Computed values

[HSE06] Li2B2S5 (space group C2/c): computed band gap E_g = 3.42 eV
[evGW0] Mg6CdZnO8 (space group P4/mmm): computed band gap E_g = 4.06 eV
[HSE06] Cu2MgSiTe3S (space group Cm): computed band gap E_g = 1.71 eV
[HSE06] Cs2PdBi2 (space group Cmcm): computed band gap E_g = 0.99 eV
[r2SCAN+U] SnV6O12 (space group R-3): computed band gap E_g = 0.00 eV
[HSE06] Tm2CdS4 (space group Fd-3m) (remark: 4f levels left out): computed band gap E_g = 2.13 eV [experiment: band gap = 2.4 eV (spinel)]
[r2SCAN] Pt3Bi2S2 (space group I213): computed band gap E_g = 0.00 eV
[HSE06] Sn2SiS6 (space group C2/c): computed band gap E_g = 2.73 eV
[r2SCAN+rVV10] Hg2Cd2TeSe3 (space group C2): computed band gap E_g = 0.18 eV
[an optimally tuned hybrid with spin-orbit coupling] Li2ZnSiTe4 (space group I-42m): computed band gap E_g = 2.02 eV
[HSE06] trirutile-type Al2TeO6: computed band gap E_g = 4.41 eV
[HSEsol] Mg4Mo2O9 (space group C2/c): computed band gap E_g = 1.74 eV